Calculated properties

At the HSE level, C on Si's site with added H near the interface of pseudomorphic Si0.75Ge0.25 on Si(001) (3.4 Å into the Si from interface 1) (remark: one site in one model; not checked against measurements) shows a binding energy (positive if bound) relative to interstitial H 6.8 Å into the Si (Fermi level at the VBM of Si0.75Ge0.25) of 0.52 eV, a binding energy (positive if bound) relative to interstitial H 6.8 Å into the Si (Fermi level at mid-gap of Si0.75Ge0.25) of 0.97 eV and a binding energy (positive if bound) relative to interstitial H 6.8 Å into the Si (Fermi level at the CBM of Si0.75Ge0.25) of 0.75 eV.